Calculated properties

| compound | symmetry | system | functional | remark | result |
|---|---|---|---|---|---|
| cubic Mn$_2$FeGa | - | - | HSE12 | doubtful | lowest optical phonon at the zone centre (negative if imaginary) 151.4 cm⁻¹ |
| Mg$_2$HgSTe$_2$ | Imm2, No. 44 | - | DFT-r2SCAN | - | lowest optical phonon at the zone centre (negative if imaginary) 22.70 cm⁻¹; mean electronic relative permittivity 6.203; long-wavelength refractive index (mean over directions) 2.491 |
| V$_2$Ir$_3$Al | P4/mmm, No. 123 | - | SevenNet-l3i5 (machine-learned potential) | - | lowest optical phonon at the zone centre (negative if imaginary) 53.53 cm⁻¹ |
| ordered Hf$_{1.5}$Zr$_{0.5}$Al | P-3m1, No. 164 | - | DFT-PBEsol | - | lowest optical phonon at the zone centre (negative if imaginary) 76.33 cm⁻¹; resistivity from phonons at 300 K (in the basal plane) 50.36 μΩ cm; resistivity from phonons at 300 K (along c) 37.65 μΩ cm; electron-phonon coupling constant λ 0.600; electrons' mean free path at 300 K 2.860 nm |
| BaSr3S4 | P4/mmm | - | DFT-PBEsol | - | lowest optical phonon at the zone centre (negative if imaginary) 52.81 cm⁻¹; mean electronic relative permittivity 4.891; long-wavelength refractive index (mean over directions) 2.212; birefringence (extraordinary less ordinary index) -0.002 |
| Li$_2$OsCl$_6$ | R-3, No. 148 | - | r2SCAN+D3(BJ) | doubtful: the run may have ended in a false, metastable or unconverged electronic or spin state | lowest optical phonon at the zone centre (negative if imaginary) -601.3 cm⁻¹ |
| Sn$_7$C | Pmm2, No. 25 | - | DFT-r2SCAN | - | lowest optical phonon at the zone centre (negative if imaginary) 37.30 cm⁻¹ |
| Sr$_2$TeI$_2$ | P-3m1, No. 164 | -1% biaxial strain in the (0001) plane | vdW-DF-cx | - | lowest optical phonon at the zone centre (negative if imaginary) 45.77 cm⁻¹ |
| CsKSe | F-43m, No. 216 | - | DFT-PBEsol | - | lowest optical phonon at the zone centre (negative if imaginary) 85.14 cm⁻¹; mean lattice thermal conductivity at 300 K 0.728 W/(m K); mean lattice thermal conductivity at 300 K with a single isotope of each element 0.728 W/(m K); mean electronic relative permittivity 3.530; long-wavelength refractive index (mean over directions) 1.879; birefringence (extraordinary less ordinary index) 0.000 |
| ZrAs$_2$O$_6$F$_2$ | P-3m1, No. 164 | at 6 GPa | HSE06+D3 | doubtful: two programs disagree under rVV10 | lowest optical phonon at the zone centre (negative if imaginary) 67.91 cm⁻¹ |
| vacancy-ordered double perovskite Rb2PtCl6 | - | - | DFT-PBEsol | - | lowest optical phonon at the zone centre (negative if imaginary) 45.14 cm⁻¹ |
| ZrSn$_2$S$_3$Se$_3$ | P3m1, No. 156 | +1% biaxial strain in the (0001) plane | HSE06+D3(BJ) | - | lowest optical phonon at the zone centre (negative if imaginary) 25.04 cm⁻¹ |
| Tl$_2$SnSTe$_2$ | P3m1, No. 156 | - | DFT-r2SCAN | - | lowest optical phonon at the zone centre (negative if imaginary) 30.69 cm⁻¹ |
| SrZnO$_2$ | Cmcm, No. 63 | on the lattice of BaZnO2 | DFT-PBEsol | - | lowest optical phonon at the zone centre (negative if imaginary) 11.89 cm⁻¹; mean electronic relative permittivity 4.424; long-wavelength refractive index (mean over directions) 2.103 |
| ZrHf2SSe5 | P3m1 | -1.5% uniaxial strain along [11-20] | rVV10 | - | lowest optical phonon at the zone centre (negative if imaginary) 18.11 cm⁻¹ |
| HgF | I4/mmm, No. 139 | at 8 GPa | HSE06+D3 | - | lowest optical phonon at the zone centre (negative if imaginary) 41.39 cm⁻¹ |
| Sr2SI2 | R-3m | - | optB86b-vdW | - | lowest optical phonon at the zone centre (negative if imaginary) 47.01 cm⁻¹ |
| W$_3$Rh$_5$ | Amm2, No. 38 | at 3 GPa | PET-OMat-S (machine-learned potential) | - | lowest optical phonon at the zone centre (negative if imaginary) 97.16 cm⁻¹ |
| Ir$_7$In | Fm-3m, No. 225 | - | DFT-r2SCAN | - | lowest optical phonon at the zone centre (negative if imaginary) 84.90 cm⁻¹ |
| Ni5Pb | Cmmm | - | DFT-HSE06 | doubtful: it relaxed to a cell whose proportions differ from the given one's by over 8% | lowest optical phonon at the zone centre (negative if imaginary) -32.90 cm⁻¹ |
| CoNi$_5$ | P4/mmm, No. 123 | +1.6% uniaxial strain along [110], other dimensions held | MACE-MPA-0 (machine-learned potential) | - | lowest optical phonon at the zone centre (negative if imaginary) 106.3 cm⁻¹ |
| CaReBr5Cl | P1 | on the lattice of CaMnBr5Cl | r2SCAN+rVV10 | - | lowest optical phonon at the zone centre (negative if imaginary) 27.03 cm⁻¹ |
| MnAu2Ga | Fm-3m | on the lattice of MnCu2Ga | PET-OMat-S (machine-learned potential) | - | lowest optical phonon at the zone centre (negative if imaginary) 149.5 cm⁻¹ |
| MgInAlSe4 | I-4 | +1.5% biaxial strain in the (110) plane, other dimensions held | DFT-PBEsol | - | lowest optical phonon at the zone centre (negative if imaginary) 65.99 cm⁻¹; mean electronic relative permittivity 6.122; long-wavelength refractive index (mean over directions) 2.474 |